Computed values

Q: What does r2SCAN with HSE06 band edges give for H_i in Ba3Al2F12 (Pnnm, No. 58) (at the allowed chemical potentials that minimize its formation energy)?
A: The formation energy for E_F in the middle of the band gap is 0.99 eV.

Task: estimate the r2SCAN with HSE06 band edges result for Ni_Zr in Ba6SrZr(BO3)6 (R-3, No. 148) (at the allowed chemical potentials that minimize its formation energy) (remark: further charges may be stable).
Answer: defect formation energy of the 0 charge state for E_F at the valence band edge 0.87 eV, defect formation energy of the -1 charge state for E_F at the valence band edge 2.55 eV, defect formation energy of the -2 charge state for E_F at the valence band edge 4.60 eV, defect formation energy of the -3 charge state for E_F at the valence band edge 9.90 eV and defect formation energy of the -4 charge state for E_F at the valence band edge 15.39 eV

Task: estimate the r2SCAN with HSE06 band edges result for a substitutional Ho impurity at the Cu site in ordered CuBSe0.5S1.5 (C2) (under the most favorable growth conditions for the defect) (remark: further charges may be stable).
Answer: formation energy for E_F in the middle of the band gap 4.81 eV

Q: What does r2SCAN+rVV10 with HSE06 band edges give for Te_Sb in wurtzite aluminum antimonide?
A: The (+/−) defect level above the top of the valence band is 1.50 eV and the (+/−) defect level below the bottom of the conduction band is 0.14 eV.

Task: estimate the DFT (r2SCAN) result for the (10-11) surface of Ti3Bi2 (R-3m) (ending in Bi over Ti).
Answer: site-projected magnetic moment of the outermost Ti atoms 0.22 μ_B

Q: What does r2SCAN with HSE06 band edges give for interstitial W in zinc-blende GeSi (F-43m) (in the growth that favours it most)?
A: The defect formation energy of the +3 charge state for E_F at the valence band edge is 5.21 eV, the defect formation energy of the +2 charge state for E_F at the valence band edge is 4.72 eV, the defect formation energy of the +1 charge state for E_F at the valence band edge is 4.48 eV, the defect formation energy of the 0 charge state for E_F at the valence band edge is 4.84 eV and the defect formation energy of the -1 charge state for E_F at the valence band edge is 6.28 eV.

Q: What does r2SCAN with HSE06 band edges give for Ge_i in Ge(TeO3)2 (P21/c, No. 14) (at the allowed chemical potentials that minimize its formation energy) (remark: further charges may be stable)?
A: The defect formation energy of the +4 charge state for E_F at the valence band edge is -3.02 eV, the defect formation energy of the +3 charge state for E_F at the valence band edge is -1.77 eV, the defect formation energy of the +2 charge state for E_F at the valence band edge is -1.27 eV, the defect formation energy of the +1 charge state for E_F at the valence band edge is 1.44 eV and the defect formation energy of the 0 charge state for E_F at the valence band edge is 4.29 eV.

Task: estimate the r2SCAN+U result for the (10-10) surface of 2H-BaNiO3 (P63/mmc) (ending in Ba over O).
Answer: outward shift δz of outer Ba atoms with respect to mid-slab -0.21 Å

Q: What does DFT (r2SCAN) give for the (110) surface of Sr2OsH6 (Fm-3m) (ending in 2 H over Sr2OsH2)?
A: The occupied surface-state level above the bulk VBM is 0.50 eV, the empty surface state depth below E_C is 0.21 eV and the direction-averaged surface stress (tensile positive) is 0.3 N/m.

Task: estimate the hybrid DFT (HSE06) result for a nearest-neighbor C_N–S_N pair in w-aluminum nitride.
Answer: binding energy (positive means attraction) for Fermi level in the middle of the gap 0.58 eV, binding energy (positive means attraction) for Fermi level at the conduction band minimum 0.28 eV and binding energy (positive means attraction) for neutral defects 4.19 eV

Q: What does hybrid DFT (HSE06) give for the (100) surface of ZnSnP2 (P-4m2) (ending in half a plane of SnP over ZnP, from the bulk band edges)?
A: The electron affinity is 4.1 eV.
Experimentally, ZnSnP2 (chalcopyrite, I-42d) has an electron affinity of 4.25 eV.

Q: What does DFT (r2SCAN) give for electron self-trapping in SrMgNiH4 (P213, No. 198) (remark: no self-trapped carrier was found)?
A: The polaron self-trapping energy is 0.00 eV.

Q: What does r2SCAN+U give for a CrSb(PO4)2(10-1) slab (P21/m, No. 11) (outermost layer O, subsurface 2 O)?
A: The outward shift δz of outer O atoms with respect to mid-slab is -0.15 Å.

Task: estimate the DFT (r2SCAN) result for an Au2InSn(010) slab (Pmmn, No. 59) (outermost layer 2 Au, subsurface InSn).
Answer: vacuum work function 4.7 eV

Task: estimate the r2SCAN+rVV10 result for LiAg2UCl8 (P2/m, No. 10).
Answer: Li–Cl nearest-neighbor distance 2.36 Å, U–Cl nearest-neighbor distance 2.53 Å and Ag–Cl nearest-neighbor distance 2.57 Å

Q: What does DFT (r2SCAN) give for the (0001) surface of SrRhTeO6 (P312) (ending in half a plane of Sr over 3 O)?
A: The γ_surf is 0.9 J m-2.

Q: What does DFT (r2SCAN) give for the (201) surface of Y2Au2In (P4/mbm) (ending in Au over Y)?
A: The outward shift δz of outer Au atoms with respect to mid-slab is -0.23 Å.

Q: What does DFT (r2SCAN) give for a neodymium perchlorate(10-10) slab (P63/m, No. 176) (outermost layer half a layer of O, subsurface half a layer of O and Cl, from the bulk band edges) (remark: 4f levels left out)?
A: The IP is 9.3 eV.

Q: What does DFT (r2SCAN) give for a CaNiGa6(102) slab (P4/mmm, No. 123) (outermost layer Ga, subsurface 2 Ga)?
A: The γ_surf is 0.9 J m-2.

Q: What does DFT (r2SCAN) give for V_Sc^0 in pyrochlore scandium disilicate (Fd-3m, No. 227) (in the scandium-rich limit)?
A: The formation enthalpy is 13.2 eV.

Task: estimate the hybrid DFT (HSE06) result for the (010) surface of Mn(SO4)2 (C2/m) (ending in 2 O over MnS2O4, from the bulk band edges).
Answer: IP 9.7 eV

Task: estimate the r2SCAN with HSE06 band edges result for Er_Tb in TbErAg2Se4 (Cmm2, No. 35) (at the allowed chemical potentials that minimize its formation energy).
Answer: formation energy for E_F in the middle of the band gap 0.02 eV

Q: What does r2SCAN with HSE06 band edges give for F_O in IrV3O9 (C2/c, No. 15) (8f lattice site located at 0.1, 0.39, 0.91) (remark: further charges may be stable)?
A: The number of unpaired electrons in the +1 charge state is 0.00 and the number of unpaired electrons in the 0 charge state is 1.

Task: estimate the DFT (r2SCAN) result for a low-temperature Ru2Ge3(110) slab (outermost layer Ge, subsurface Ge and Ge, from the bulk band edges).
Answer: IP 4.5 eV